Calculated properties

r2SCAN gives Mn solute at the fcc Ir Σ5 (001) twist grain boundary (one solute atom per 0.74 nm²) (remark: not checked against measurements) a free-surface segregation energy from a substitutional site in bulk Ir (negative if bound) (solute left where the cleavage finds it) of -0.36 eV.